With r²SCAN, we obtain for CaYPtCu (space group Amm2) a shear modulus of 27.4 GPa, a Young's modulus of 72.6 GPa, a Poisson ratio of 0.32, a density of 7.17 g/cm³, a hydrostatic bulk modulus of 67.8 GPa and a universal anisotropy index of 0.27.

With r²SCAN+rVV10, we obtain for Rb2CaCeSe4 (space group P2/m) a distance to the next valence band of 0.06 eV.

Calculations on TaV5Ir2 (space group P-4m2) with r²SCAN yield an interband ε2 (0.5 eV) of 73, an interband ε2 (0.75 eV) of 85, an interband ε2 (1 eV) of 57, an interband ε2 (1.25 eV) of 47, an interband ε2 (1.5 eV) of 43 and an interband ε2 (2 eV) of 40.

Calculations on Sm2Co3Ge5 (space group Ibam) with r²SCAN yield an electrons per atom (filled shells, Ge 4p) of 2.8 and a band centre from the Fermi level (filled shells, Ge 4p) of -3.45 eV.